Simulation summary

When the Mn-C pair (Mn on Mo's site and interstitial C) in Mo in Im-3m (108-site supercell, 3.52 Å apart, sharing 2 host neighbours, C beside 6 Mo) is calculated with PBEsol on rescaled r2SCAN geometries (remark: not checked against measurements; the functionals find different magnetic states; the interaction reaches far, so further shells and periodic images may matter), the E$_{b}$ (positive if bound) is 0.067 eV.
We ran PBEsol on rescaled r2SCAN geometries on the Cl-Cl pair (Cl off-centre on a vacant Ru site) in Ru in P63/mmc (96-site supercell, 2.84 Å apart, on lattice sites 2.71 Å apart, sharing no host neighbours, each Cl beside 3 Ru) (remark: the same calculation in r2SCAN missed its lab check on indium's pairs in Cu and Ag; may include binding to the vacancy beside Cl) and found that its E$_{b}$ (positive if bound) is 1.030 eV.